Calculated properties

With r2SCAN molecular dynamics, we obtain for the recoil ejection of F from the surface of fluorinated α-Al2O3 (0001) surface bearing 15.3 bridging F atoms/nm² (one run with a 9.549 eV kick on the outermost F, 2-fold F-Al bonded to the surface, 25° from the outward normal at a random open azimuth, 1.37 nm² surface cell at 0 K) a greatest force pulling the F back of 3.84 eV/Å, a rise of the F at the greatest force of 0.65 Å, an angle of its flight from the normal (as the F comes clear) of 23 degrees, a kinetic energy of its lateral motion (as the F comes clear) of 0.21 eV, a kinetic energy of the slab (as the F comes clear) of 0.48 eV and a largest displacement in the slab (as the F comes clear) of 0.17 Å.